adsorbed layer of Ti atoms on N/Ti-terminated TiN(100), surface cell area 1.07 nm² by r2SCAN+rVV10//rev-vdW-DF2 (remark: not checked against measurements; may include the slab's own magnetism) => mean formation energy per adsorbate (11.2 per nm², against Ti(s)) 0.02 eV, mean formation energy per adsorbate (14.0 per nm², against Ti(s)) 0.17 eV
Hf(OEt)4 adsorbed on bare W(110), coverage 0.67 per nm², intact by vdW-DF2 (remark: the same calculation in r2SCAN+rVV10 missed its lab check; counts from the monomer, though the vapour can be largely dimers) => adsorption energy (negative if bound) -2.43 eV
conversion of NH3 + Si(NH2)3(N(SiH3)2) to Si(NH2)4 + SiH3(NHSiH3) in water, 1 M undissociated species in pure water, implicit solvent only by PBE0-D3(BJ)/SMD//B3LYP-D4 (remark: checked against only a few measurements) => Gibbs energy of reaction at 25 °C 12.9 kJ/mol
amorphous-phase Si4O5N2, one HCl molecule, lowest-energy site in one cell, centered 2.81 Å from the nearest atom of the pristine glass, shortest contact H–O 1.69 Å by r2SCAN+rVV10 (remark: not checked against measurements; a learned potential made the glass; for the intact gas, which may also react with the glass) => solution energy (from the free gas, negative if bound) -0.22 eV, zero-point correction to the solution energy 0.06 eV
borophosphosilicate glass with a 3:2:14 molar ratio of boron to phosphorus to silicon (model composition Si28B6P4O75), one Xe atom, at rest in the lowest-energy site of one cell, centered 3.08 Å from the nearest atom of the pristine glass, shortest contact Xe–O 3.29 Å by r2SCAN+rVV10 (remark: the glass is a bond-switching model) => Bader charge of Xe 0.05 e, largest displacement of an atom of the glass 0.21 Å, strain energy of the glass 0.05 eV
gas-phase reaction AlH(N(CH3)2)2 → AlH(N(CH3)2) + N(CH3)2 by a collision-limit estimate on r2SCAN-D4//PBE0-D3(BJ) with Lindemann falloff (remark: not checked against measurements) => log10 of an upper bound on the rate constant in s⁻¹ (300 °C, in 100 Pa of N2) -12.1
hydroxylated wurtzite ZnO(0001) with a bridging OH density of 5.6 × 10¹⁴ cm⁻², surface Zn atom (bonded to 3 O, and to Cl of the adsorbate; 1.4 Å below the adsorbate-free surface's top heavy atom; one of 3 alike) beside reacted BCl3 (split into BCl (on O) and 2 × Cl (on Zn)), θ = 0.92 nm⁻² by r2SCAN ΔSCF on r2SCAN+rVV10 geometries (remark: its lab check passed, but had no case like this; the slab has an unscreened polarization field; the slab's own field lowers the top's lines by roughly 0.2 eV against the substrate's; other products may be lower) => core-level Zn 2p3/2 binding-energy shift (relative to the substrate's own line) 0.45 eV, initial-state part of the Zn 2p3/2 shift (relative to the substrate's own line) 0.36 eV
Ni vacancy on Ni/Si-terminated δ-Ni2Si(101), most stable termination, unreconstructed by RPBE (remark: not checked against measurements) => effective formation energy (against the bulk, stoichiometric crystal at 300 °C) 0.30 eV
the gas-phase dissociation SiH2(iBu)⁺ → SiH(iBu) + H⁺ by ωB97M-V//ωB97X-D3(BJ) (remark: not checked against measurements) => dissociation energy at 0 K 9.56 eV
non-crystalline In-Zn oxide of metal composition In:Zn = 2:1, In atom (neighbours O at 2.07, 2.10, 2.11 and 2.33 Å; nearest metal In at 3.09 Å; 2.16 Å from the defect) at an O vacancy holding one H (charge 0; as H on metal; the missing O was bonded to 4 In; nearest metals In at 2.0 Å, In at 2.2 Å, In at 2.2 Å, In at 2.7 Å and Zn at 3.6 Å) by r2SCAN (remark: not checked against measurements; a learned potential made the glass; it may ionize in a larger cell; this method's Ga and In couplings were 30 to 70% too small in two measured radicals; the isotropic part lacks core polarization; this form is never the stable one in HSE06) => isotropic ¹¹⁵In hyperfine coupling 1178 MHz, principal ¹¹⁵In hyperfine value (smallest in size) 1138 MHz, principal ¹¹⁵In hyperfine value (middle in size) 1140 MHz, principal ¹¹⁵In hyperfine value (largest in size) 1255 MHz
an adlayer of NH2 on Hf/N-terminated HfN(100), 1.03 nm² cell by rev-vdW-DF2 (remark: not checked against measurements; the program warned about an electronic state) => mean formation energy per adsorbate (1.0 per nm², against NH3(g) and H2(g)) -1.13 eV, mean formation energy per adsorbate (7.8 per nm², against NH3(g) and H2(g)) -1.26 eV, mean formation energy per adsorbate (9.7 per nm², against NH3(g) and H2(g)) -1.20 eV, mean formation energy per adsorbate (11.7 per nm², against NH3(g) and H2(g)) -1.08 eV
a Si dangling bond (backed by one Ge, one O and one Si) near the interface of SiO2 on Si0.5Ge0.5(001) strained to Si, 0.7 Å into the Si0.5Ge0.5 from interface 2, total charge 0, reaction: Si-H → bare Si + H in a nearby bond by r2SCAN + harmonic transition-state theory (remark: one path at one site in one model; only H's modes are counted; no tunnelling; the same calculation in HSE06 missed its lab check) => kinetic isotope effect on the forward rate, hydrogen over deuterium (at 125 °C) 2.0, kinetic isotope effect on the forward rate, hydrogen over deuterium (at 400 °C) 1.7, kinetic isotope effect on the reverse rate, hydrogen over deuterium (at 125 °C) 1.6, kinetic isotope effect on the reverse rate, hydrogen over deuterium (at 400 °C) 1.5
non-crystalline In-Zn oxide of metal composition In:Zn = 1:1, O atom (bonded to 1 In and 3 Zn; 3.66 Å from the defect) at interstitial H (charge -1; as a hydroxyl; nearest metals Zn at 2.2 Å, Zn at 2.4 Å, In at 2.6 Å, In at 2.6 Å and In at 2.7 Å) by HSE06 on r2SCAN geometries (remark: such values missed their lab check; a learned potential made the glass; metals trap two of the electrons, and in HSE06 such forms are almost never as stable as charge +1; includes a lasting rearrangement of the glass) => quadrupole coupling C_Q of ¹⁷O -2.39 MHz
non-crystalline In-Ga oxide of metal composition In:Ga = 1:5, O atom (bonded to 1 In and 2 Ga; 3.71 Å from the defect) at an O vacancy (charge +2; the missing O was bonded to 1 In and 3 Ga; nearest metals In at 2.0 Å, Ga at 2.2 Å, Ga at 2.4 Å, Ga at 2.8 Å and Ga at 3.3 Å) by r2SCAN (remark: not checked against measurements; a learned potential made the glass; includes a lasting rearrangement of the glass; without the cell's charged background, about 0.2 eV higher per unit of positive charge; with the core hole its sign may differ) => initial-state O 1s binding-energy shift (relative to its element's mean in the defect-free film) 1.06 eV, initial-state O 1s binding-energy shift (relative to the same atom without the defect) 0.44 eV
the transition state of the gas-phase oxidative addition RhCl(CO) + N2H4 → Rh(NH2)2Cl(CO), singlet path by ωB97X-D3(BJ) (remark: spin-contaminated) => N-N distance (breaking bond) 1.94 Å, N-N Mayer bond order (breaking bond) 0.57, Rh-N distance (shorter forming bond) 1.94 Å, Rh-N Mayer bond order (shorter forming bond) 0.83, Rh-N distance (longer forming bond) 2.23 Å, Rh-N Mayer bond order (longer forming bond) 0.51
(2×2)-O_hcp/Ru(0001) at θ_O = 0.25, B atom (bonded to 4 H and B) of intact adsorbed B2H6, θ = 0.99 nm⁻² by r2SCAN on r2SCAN+rVV10 geometries (remark: at best metastable, as a reacted form is lower) => Bader charge of B (ground state) 1.81 e, Bader charge of B (with the core hole, counting its charge) -0.19 e, adsorbate's gain of Bader electrons with the core hole (which overstates the charge transfer) 0.76